## Al1 Ga2 In1 P4 (Amm2), -2% equibiaxial strain in (100)
MACE-MPA-0 (machine-learned potential) results
energy relative to the unstrained cell: 8.595 meV/atom
mean in-plane stress, positive in tension: -3.083 GPa

## Fe1 Ni1 (C2/m), +1.5% equibiaxial strain in (001)
DFT-PBEsol results
density of states within about 0.2 eV of the Fermi level: 0.860 states/eV per atom
mean Fermi velocity: 2.990 10⁵ m/s
spin polarisation near the Fermi level: -60.96 %
largest spin moment on one atom: 2.557 μB
mean in-plane stress, positive in tension: 4.414 GPa
experimental value: unstrained Fe0.5Ni0.5 (alloy, Fm-3m): ordered moment 2.54 μB (single crystal, for Fe, 300 K, disordered, neutron scattering)

## Nb1 O4 Ru1 (Cmmm), -1.2% equibiaxial strain in (001)
DFT-r2SCAN results
density of states within about 0.2 eV of the Fermi level: 0.470 states/eV per atom
spin polarisation near the Fermi level: -73.79 %
largest spin moment on one atom: 0.946 μB

## MgCu2ZnO4 (Pmmm)
MACE-MPA-0 (machine-learned potential) results
bulk modulus: 171 GPa

## Al1 N4 Sc1 Y2 (Cmmm)
vdW-DF-cx results
remark: without LO-TO splitting
highest zone-center phonon frequency: 665 cm⁻¹

## O9 Pb3 Sn2 Zr1 (Pmm2)
r2SCAN+rVV10 results
hole mass (harmonic mean over directions): 0.749 m_e

## La1 O6 Sr2 Ta1 (Pmm2)
WC results
remark: doubtful
hole mass (harmonic mean over directions): 3.089 m_e

## Ca1 F4 Zn1 (I4₁/amd)
HSE06@PBE results
calculated smallest direct gap: 6.667 eV

## La1 Lu1 O3 (R3̄c)
SevenNet-l3i5+D3(BJ) (machine-learned potential) results
volume: 14.5 Å³ per atom

## I6 Pb2 Zn1 (P3m1)
PBEsol+D3 results
volume: 34.9 Å³ per atom

## Ga2 Mg1 P2 (R3̄m)
MACE-MPA-0 (machine-learned potential) results
lowest optical phonon at the zone centre (negative if imaginary): 72.07 cm⁻¹

## Al1 Ga1 In2 Sb4 (I4̄)
PET-OMat-S (machine-learned potential) results
volume: 33.1 Å³ per atom